Computed values

formula  case  theory  remark  result
the gas-phase dissociative ionization e⁻ + InH2(NMe2) → InH2⁺ + NMe2 + 2 e⁻  -  B2GP-PLYP-D3(BJ)//ωB97X-D3(BJ)  not checked against measurements  thermochemical threshold at 0 K 9.43 eV
Y_Hf–V_O complex at the 180° (100) domain wall in orthorhombic Pca2_1 Hf$_{0.5}$Zr$_{0.5}$O$_2$  tetragonal distortion pattern reversed, polar layers aligned, cation layers alternating along c, charge state +1, defect pair at (0, 0, 0) and (0.25, -0.25, 0.25) in the nonpolar parent cell, 3-fold coordinated O site, wall area 51 Å² per pair  PBEsol on r²SCAN+rVV10 geometries  not checked against measurements; uncorrected for its images' field, which can attract the wall  absolute energy difference between the two domains 0.006 eV